formula & symmetry & functional & result \\
\hline
Li$_2$HoIO$_6$ & R$\bar{3}$, no. 148 & r2SCAN meta-GGA & electron density of states mass 2.2 m_e; effective density of conduction states at 300 K 7.9e+19 per cm³; distance to the next conduction band 3.48 eV; hole mass 4.8 m_e; hole density of states mass 13 m_e; effective density of valence states at 300 K 1.2e+21 per cm³ \\
CuGaZrS$_3$ & Cmcm, no. 63 & r2SCAN meta-GGA & electron density of states mass 4.2 m_e; effective density of conduction states at 300 K 2.2e+20 per cm³; distance to the next conduction band 0.00 eV; hole mass 0.43 m_e; hole density of states mass 0.43 m_e; effective density of valence states at 300 K 7e+18 per cm³ \\
MgCdS2 & P4/mmm & r2SCAN meta-GGA & electron density of states mass 0.24 m_e; effective density of conduction states at 300 K 2.9e+18 per cm³; distance to the next conduction band 1.82 eV; hole mass 0.51 m_e; hole density of states mass 1.8 m_e; effective density of valence states at 300 K 5.9e+19 per cm³ \\
BaSm$_2$Ti$_3$O$_{10}$ & Cmcm, no. 63 & r2SCAN meta-GGA & electron density of states mass 1.3 m_e; effective density of conduction states at 300 K 3.6e+19 per cm³; distance to the next conduction band 0.31 eV; hole mass 1.7 m_e; hole density of states mass 3.0 m_e; effective density of valence states at 300 K 1.3e+20 per cm³ \\
Rb2WBr2F4 & #139 & r2SCAN+U+rVV10 & electron density of states mass 13 m_e; effective density of conduction states at 300 K 1.2e+21 per cm³; distance to the next conduction band of its spin 0.97 eV; hole mass 11 m_e; hole density of states mass 13 m_e; effective density of valence states at 300 K 1.2e+21 per cm³ \\
Ba$_2$Zn$_2$As$_2$O & P6$_3$/mmc, no. 194 & r2SCAN meta-GGA & electron density of states mass 0.099 m_e; effective density of conduction states at 300 K 7.8e+17 per cm³; distance to the next conduction band 0.21 eV; hole mass 0.47 m_e; hole density of states mass 0.78 m_e; effective density of valence states at 300 K 1.7e+19 per cm³ \\
Co$_2$P$_3$O$_{10}$ & P2$_1$/m, no. 11 & r2SCAN+U & electron density of states mass 10 m_e; effective density of conduction states at 300 K 8e+20 per cm³; distance to the next conduction band of its spin 0.00 eV; hole mass 2.6 m_e; hole density of states mass 11 m_e; effective density of valence states at 300 K 8.8e+20 per cm³ \\
BaLaCuTeSe$_2$ & Cmcm, no. 63 & r2SCAN+rVV10 & electron density of states mass 0.76 m_e; effective density of conduction states at 300 K 1.7e+19 per cm³; distance to the next conduction band 0.34 eV; hole mass 0.72 m_e; hole density of states mass 0.99 m_e; effective density of valence states at 300 K 2.5e+19 per cm³ \\
C$_{24}$H$_{38}$N$_2$O$_4$ & P$\bar{1}$, no. 2 & r2SCAN+rVV10 & electron density of states mass 12 m_e; effective density of conduction states at 300 K 9.9e+20 per cm³; distance to the next conduction band 0.56 eV; hole mass 13 m_e; hole density of states mass 11 m_e; effective density of valence states at 300 K 9.1e+20 per cm³ \\
Na$_2$NpO$_2$Cl$_4$ & C2/m, no. 12 & r2SCAN meta-GGA & electron density of states mass 13 m_e; effective density of conduction states at 300 K 1.2e+21 per cm³; distance to the next conduction band of its spin 0.01 eV; distance to the conduction bottom of the other spin 0.50 eV; hole density of states mass 27 m_e; effective density of valence states at 300 K 3.6e+21 per cm³ \\
C19H14FN3O3 & P-1 & r2SCAN+rVV10 & electron density of states mass 6.9 m_e; effective density of conduction states at 300 K 4.6e+20 per cm³; distance to the next conduction band 0.01 eV; hole mass 18 m_e; hole density of states mass 8.6 m_e; effective density of valence states at 300 K 6.4e+20 per cm³ \\
CsRa$_2$Nb$_3$O$_{10}$ & P4/mmm, no. 123 & r2SCAN meta-GGA & electron density of states mass 0.86 m_e; effective density of conduction states at 300 K 2e+19 per cm³; distance to the next conduction band 0.28 eV; hole mass 2.7 m_e; hole density of states mass 5.2 m_e; effective density of valence states at 300 K 3e+20 per cm³ \\
BaPbSe$_2$ & Pmm2, no. 25 & r2SCAN+rVV10 & electron density of states mass 0.35 m_e; effective density of conduction states at 300 K 5.3e+18 per cm³; distance to the next conduction band 0.37 eV; hole mass 0.45 m_e; hole density of states mass 0.53 m_e; effective density of valence states at 300 K 9.6e+18 per cm³ \\
Ag$_2$CdSnSe$_2$S$_2$ & C2, no. 5 & r2SCAN+rVV10 & electron density of states mass 0.092 m_e; effective density of conduction states at 300 K 7e+17 per cm³; distance to the next conduction band 2.16 eV; hole mass 0.82 m_e; hole density of states mass 1.5 m_e; effective density of valence states at 300 K 4.8e+19 per cm³ \\
NaNbO3 & R3c & r2SCAN meta-GGA & electron density of states mass 3.2 m_e; effective density of conduction states at 300 K 1.4e+20 per cm³; distance to the next conduction band 0.00 eV; hole mass 3.6 m_e; hole density of states mass 14 m_e; effective density of valence states at 300 K 1.3e+21 per cm³ \\
NiP$_5$O$_{14}$ & P2$_1$/c, no. 14 & r2SCAN+U & electron density of states mass 11 m_e; effective density of conduction states at 300 K 9.7e+20 per cm³; distance to the next conduction band of its spin 0.00 eV; hole mass 30 m_e; hole density of states mass 13 m_e; effective density of valence states at 300 K 1.2e+21 per cm³ \\